Simulation summary

AuRhO$_{2}$ (P6$_{3}$/mmc)
functional: DFT-PBEsol
remark: doubtful
orientationally averaged electronic relative permittivity ε$_{r}$,∞: 15.71
lattice thermal conductivity at 300 K, averaged over x, y and z: 59.82 W m⁻¹ K⁻¹
300 K lattice thermal conductivity (LTC) transverse to the c axis: 67.45 W m⁻¹ K⁻¹
lattice contribution to the c-axis thermal conductivity at 300 K: 44.55 W m⁻¹ K⁻¹
κ$_{l}$,avg (300 K, no isotope scattering): 59.88 W m⁻¹ K⁻¹
mean long-wavelength refractive index: 3.963

SrHfF$_{6}$ (Fm$\bar{3}$m), relaxed from Fm-3m
functional: DFT (LDA)
orientationally averaged electronic relative permittivity ε$_{r}$,∞: 1.887
mean long-wavelength refractive index: 1.374
optical anisotropy Δn (n$_{e}$ − n$_{o}$): 0.000

MgZn$_{5}$O$_{6}$ (P3m1)
functional: DFT-PBEsol
remark: doubtful
orientationally averaged electronic relative permittivity ε$_{r}$,∞: 4.685
mean long-wavelength refractive index: 2.164

SrPbBrCl3 (Pmm2)
functional: DFT-r2SCAN
orientationally averaged electronic relative permittivity ε$_{r}$,∞: 3.622
mean long-wavelength refractive index: 1.903